Li2CuPS4 [I-4]; DFT (PBEsol); C13 42.31 GPa; C33 61.93 GPa; C44 30.45 GPa; polycrystalline P-wave velocity 5.251 km/s
Bi2ZnK2Cs2 [R-3m, rhombohedral]; DFT (PBEsol); C13 3.67 GPa; C33 28.31 GPa; C44 3.41 GPa; Poisson's ratio (Voigt–Reuss–Hill average) 0.278; polycrystalline P-wave velocity 2.091 km/s; S-wave velocity of the polycrystalline material 1.160 km/s
Pb2Mn [I4/mcm, tetragonal]; DFT (PBEsol) (remark: not the ground state); C13 29.16 GPa; C33 86.56 GPa; C44 22.90 GPa; maximum zone-centre phonon frequency ω_max of the modelled cell 164.2 1/cm; maximum local spin moment 3.310 Bohr magnetons; Poisson's ratio (Voigt–Reuss–Hill average) 0.256
In3Ti [I4/mmm, tetragonal]; DFT (PBEsol); C13 47.28 GPa; C33 144.2 GPa; C44 45.63 GPa; free-carrier plasma energy averaged over all directions 3.804 eV; basal-plane Drude plasma energy ħω_p 3.925 eV; Drude plasma energy ħω_p along the c axis 3.549 eV
Sr3Se2Te [P-3m1, trigonal]; DFT (LDA); C13 32.92 GPa; C33 72.21 GPa; C44 39.07 GPa; Poisson's ratio (Voigt–Reuss–Hill average) 0.243; polycrystalline P-wave velocity 4.118 km/s; S-wave velocity of the polycrystalline material 2.401 km/s
IrW [P4/mmm, tetragonal]; DFT (PBEsol); C13 245.4 GPa; C33 627.4 GPa; C44 253.8 GPa; Poisson's ratio (Voigt–Reuss–Hill average) 0.261; polycrystalline P-wave velocity 5.530 km/s; S-wave velocity of the polycrystalline material 3.145 km/s
BiLaO2Te [I4mm, tetragonal]; DFT (PBEsol); C13 43.77 GPa; C33 97.48 GPa; C44 21.46 GPa; Poisson's ratio (Voigt–Reuss–Hill average) 0.302; polycrystalline P-wave velocity 3.808 km/s; S-wave velocity of the polycrystalline material 2.027 km/s
MgZnRh2 [P4/mmm, tetragonal]; DFT (PBEsol); C13 121.0 GPa; C33 212.9 GPa; C44 97.88 GPa; free-carrier plasma energy averaged over all directions 6.515 eV; basal-plane Drude plasma energy ħω_p 6.789 eV; Drude plasma energy ħω_p along the c axis 5.927 eV